Computed values

Task: estimate the rev-vdW-DF2 result for N(CH3)2 adlayer on the Mo(111) surface (slab cell with a surface area of 1.2 nm²).
Answer: work function at a coverage of 3.3 per nm² 3.02 eV, Bader net charge per adsorbed species (mean) at 3.3/nm² -0.62 e, work function at a coverage of 4.2 per nm² 2.96 eV, Bader net charge per adsorbed species (mean) at 4.2/nm² -0.59 e, work function at a coverage of 5.0 per nm² 2.89 eV and Bader net charge per adsorbed species (mean) at 5.0/nm² -0.59 e

Task: estimate the rev-vdW-DF2 result for NH adlayer on the Ru(0001) surface (slab cell with a surface area of 1.02 nm²).
Answer: work function at a coverage of 1.0 per nm² 4.99 eV, Bader net charge per adsorbed species (mean) at 1.0/nm² -0.64 e, work function at a coverage of 3.9 per nm² 4.07 eV, Bader net charge per adsorbed species (mean) at 3.9/nm² -0.67 e, work function at a coverage of 5.9 per nm² 3.56 eV and Bader net charge per adsorbed species (mean) at 5.9/nm² -0.65 e